r²SCAN run on Sc3AlN4 (Cm) finished: mean distance from the Sc site to its 4 nearest neighbours = 2.135 Å
GGA-PBE run on InSc2BN4 (Cm) finished: mean distance from the Sc site to its 4 nearest neighbours = 2.140 Å
GGA-PBEsol run on Ga2ScBN4 (Pm) finished: mean distance from the Sc site to its 4 nearest neighbours = 2.042 Å
DFT-LDA run on La3ScO6 (Cm) finished: mean distance from the Sc site to its 4 nearest neighbours = 2.045 Å
r²SCAN run on Sc2Al3B3N8 (Pm) finished: mean distance from the Sc site to its 4 nearest neighbours = 2.066 Å
r²SCAN run on Sc2AlBN4 (Pm) finished: mean distance from the Sc site to its 4 nearest neighbours = 2.184 Å
PBE+D3(BJ) run on ScNbP2I2 (P2/m) finished: mean distance from the Sc site to its 4 nearest neighbours = 2.576 Å
GGA-PBEsol run on Sc3Ga2AlN6 (Cm) finished: mean distance from the Sc site to its 4 nearest neighbours = 2.081 Å